Simulation summary

[non-spin-polarized r2SCAN+rVV10//rev-vdW-DF2] reaction CH₂CH* + O* → C₂H₂* + OH* on the Ru(101̄5) surface (remark: the same calculation in rev-vdW-DF2 missed its lab check; these minima needn't be the lowest): E_a,fwd (from the adjacent pre-TS minimum) = 0.736 eV, reverse barrier from the local minimum just after the transition state = 0.333 eV
[r2SCAN+rVV10] rearranged, fluorinated (1̄11) surface of monoclinic ZrO₂ with fluorine on it, after exchange of 3.0 oxygen atoms per square nanometer for 2 F each, in-plane supercell area: 1.33 nm2 (remark: a rebuilt layer, which a real surface needn't reach): n_bb,broken per simulation cell = 5
[RPBE//rev-vdW-DF2] the reaction CHCHCO* → CHCHC* + O* on Rh(211): E_a from the adsorbed reactant = 1.10 eV
[HSE06 on r2SCAN geometries] amorphous In-Ga oxide (In:Ga = 2:1), In atom (neighbours O at 2.07, 2.14, 2.15 and 2.22 Å; nearest metal Ga at 3.05 Å; 2.13 Å from the defect) with the most spin in its sphere at an O vacancy (charge +1; the missing O was bonded to 4 In; nearest metals In at 2.1 Å, In at 2.2 Å, In at 2.4 Å, In at 2.5 Å and Ga at 3.4 Å) (remark: a learned potential made the glass; it may ionize in a larger cell; this form is never the stable one in HSE06): s-projected atomic spin population (PAW sphere) = 0.056 electrons, p-projected spin density integrated over the atomic PAW sphere = 0.031 electrons, d-projected spin population within the atomic PAW sphere = 0.007 electrons
[transition-state theory on RPBE with r2SCAN+rVV10's prefactor] single iridium adatom on two pseudomorphic layers of Pt on Ir(111) (remark: not checked against measurements; functionals disagree on its spin; the added element's arrangement is assumed): single-path hopping rate in the most favourable direction at 25 °C = 4.1e+08 s⁻¹, single-path hopping rate in the most favourable direction at 100 °C = 2.1e+09 s⁻¹, single-path hopping rate in the most favourable direction at 250 °C = 1.4e+10 s⁻¹, single-path hopping rate in the most favourable direction at 400 °C = 3.9e+10 s⁻¹
[RPBE//rev-vdW-DF2] the reaction MoO(OH)Br2* → MoOBr2* + OH* on Mo(321) (remark: further bonds break past the saddle): E_a from the adsorbed reactant = 0.27 eV
[RPBE-D3//r2SCAN+rVV10] benzene adsorbed on β-Si3N4(0001) with 6.0 NH2 and 6.0 NH per nm², coverage 0.67 per nm², intact (remark: not checked against measurements): adsorption energy, defined as E(adsorbate/surface) − E(surface) − E(free adsorbate) = -0.39 eV
[ωB97X-D3(BJ)] gaseous allyl, name: allyl radical: Hirshfeld charge per CH₂ group = 0.01 e, net Hirshfeld charge on the CH fragment = -0.03 e, Hirshfeld spin population per CH₂ group = 0.52, spin population (Hirshfeld) of the CH moiety = -0.05
[r2SCAN + harmonic transition-state theory] O vacancy near the interface of HfO₂/SiO₂ on the Si(110) substrate, 1.2 Å into the amorphous SiO2 from interface 1, the upper (110) face of Si against SiO2, total charge 0, reaction: Si-Si + H2 → Si-H + H-Si (remark: one path at one site in one model; only H's modes are counted; no tunnelling; not checked against measurements): H/D KIE for the forward step at 125 °C = 2.3, H/D KIE for the forward step at 400 °C = 2.1, k_r,H/k_r,D at 125 °C = 2.4, k_r,H/k_r,D at 400 °C = 1.8
[rev-vdW-DF2] Ta(NH)F₅* → Ta(HF)NF₄* on the N-terminated ε-TaN(101̄1) surface (remark: this method puts whole depositions too far uphill): reaction energy E_rxn, non-interacting separate adsorbates = 1.81 eV
[rev-vdW-DF2] reaction TiCp2* + H* → Ti(Cp)* + CpH* on Al-terminated Al3Ti(110) (remark: this method puts whole depositions too far uphill; a bond is so stretched that an adsorbate may be little more than its pieces): reaction energy E_rxn, non-interacting separate adsorbates = -0.30 eV
[ωB97M-V//ωB97X-D3(BJ)] gaseous TaCl4(NEt2), name: tetrachloro(diethylamido)tantalum (remark: the ion is at best metastable): cation energy change on optimisation from the neutral molecule's geometry = -1.21 eV
[transition-state theory on optB88-vdW//r2SCAN+rVV10] clean tungsten (110) surface, reaction [C6H13S]* + MoCl5 → Cl* + [C6H13S]MoCl4 at a full inhibitor layer of hexanethiol (bound by HexSH → C6H13S* + ½ H2; 6.1 per nm²), less one molecule per cell,, 1.48 nm² slab cell, gas phase at 10 Pa (remark: not checked against measurements; each molecule is taken to wait as the bound ion; from a constrained structure, not a true saddle; the adsorbed precursor is ionized, so this holds only at about one per cell; the reference layer relaxed to a lower form; the top may be a constrained point on the way into the layer; with estimated vibrations): decadic logarithm of the rate coefficient in s⁻¹ for reaction out of the adsorbed state at 400 °C = 1.5
[PBE0-D3(BJ)] gas-phase reaction Mg(SiH3)Cl → MgCl + SiH3 (remark: not checked against measurements): bond dissociation enthalpy, ΔH_298 = 238.9 kJ mol⁻¹, ΔS of reaction at T = 298 K and p = 1 bar = 143 J/(mol K)
[PBE0-D3(BJ) on r2SCAN+rVV10 geometries] Si₂₈B₂₄N₅₄C₈H₁₀ model of amorphous SiBCN with 8 at.% hydrogen, one H2 molecule, at one supercell's bottleneck, ringed by 4 Si, 3 B and 7 N atoms and centred 1.89 Å from the nearest atom of the empty host, with a closest H–N contact of 1.93 Å (remark: not checked against measurements; the glass is a bond-switching model; for the intact gas, which may also react with the glass): energy barrier for permeation from the gas phase to the highest saddle point on the most favourable path through the glass = 1.14 eV, energy barrier for diffusion along the easiest path through the glass (highest point minus lowest-energy site) = 1.34 eV
[RPBE on rescaled rev-vdW-DF2 geometries] single W_Sc defect 2.6 Å beneath the Sc-terminated ScSi(010) surface, axes c < a < b (remark: the same calculation in rev-vdW-DF2 missed its lab check on pure metals; run without spin, though it may be magnetic; reference state: run without spin, though it may be magnetic): segregation energy relative to the equivalent site 4.8 Å below the surface (negative if this site is favored) = 0.18 eV
[ωB97X-D3(BJ)] gaseous ZrEt⁻, triplet, anion of: ethylzirconium: Hirshfeld atomic charge of Zr = -0.56 e, Hirshfeld charge of the ethyl ligand = -0.44 e, Hirshfeld N_α − N_β for the Zr atom = 1.94, Hirshfeld spin density on the ethyl group = 0.06
[r2SCAN+rVV10 with PBEsol's Born charges and ε∞] anatase-phase TiO₂ in which tin replaces 1 of the titanium atoms in 8 formula units, (001) film at +2% biaxial strain, space group P2, the ideal anatase cell's axes a ≤ b, single domain at 0 K and fixed strain (remark: this method missed its lab check; functionals disagree on whether it's polar): average static dielectric constant = 85.8, static out-of-plane permittivity = 26.5, a-axis static dielectric constant = 116, b-axis static dielectric constant = 116, c-axis static dielectric constant = 26.5
[RPBE-D3//r2SCAN+rVV10] O₃ adsorbed on OH-terminated amorphous HfO₂ (6.7 OH nm⁻²), undissociated, 0.84 molecules/nm² (remark: not checked against measurements; the gap nearly closes, so it's sensitive to the cell and method; one small patch, and a learned potential made the glass): adsorption energy, defined as E(adsorbate/surface) − E(surface) − E(free adsorbate) = -0.39 eV
[ωB97M-V//PBE0-D3(BJ)] gas-phase reaction SiMe3(NEt2) + NH3 → SiMe3(NH2) + HNEt2 (remark: not checked against measurements): reaction enthalpy at 298 K = -2.3 kJ mol⁻¹, ΔG (298 K, 1 bar) = -12 kJ mol⁻¹, ΔG (500 K, 1 bar) = -20 kJ mol⁻¹, ΔG (700 K, 1 bar) = -29 kJ mol⁻¹
[optB88-vdW//rev-vdW-DF2] Ru(EtCp) adsorbed on Ru/Si-terminated CsCl-type RuSi(110) (remark: the same calculation in rev-vdW-DF2 missed its lab check): formation energy relative to Ru(s), CH₄(g) and H₂(g) = 6.21 eV
[r2SCAN+rVV10] bare (010) surface of NiSi (space group Pnma, b < a and b < c), surface Ni atom (bonded to 6 Si, and to Mo of the adsorbate; 1.3 Å below the adsorbate-free surface's top heavy atom) beside intact adsorbed MoO2Cl2, adsorbed at an areal density of 0.89/nm² (remark: the thin slab distorts; the surface is metastable, as it has a lower form): minimum bond distance r_min(Ni–Si) = 2.29 Å, largest bond length d(Ni–Si) = 2.53 Å, bond length between surface Ni and adsorbate Mo = 2.95 Å
[ωB97M-V] gas-phase reaction V(OtBu)4 → V(OH)(OtBu)3 + Me2C=CH2 (remark: not checked against measurements): one-step enthalpic barrier at 298 K = 224.6 kJ mol⁻¹, single-step Gibbs free energy barrier at 298 K and 1 bar = 218 kJ mol⁻¹, single-step Gibbs free energy barrier at 500 K and 1 bar = 214 kJ mol⁻¹, single-step Gibbs free energy barrier at 700 K and 1 bar = 210 kJ mol⁻¹, Δ‡S (one step, 298 K, 1 bar) = 21 J/(mol K)
[HSE] N_S point defect in unsupported puckered 2D GeS: favoured charge state q for E_F in the middle of the gap = -1 e, most positive stable charge state = 1 e, minimum stable charge state = -1 e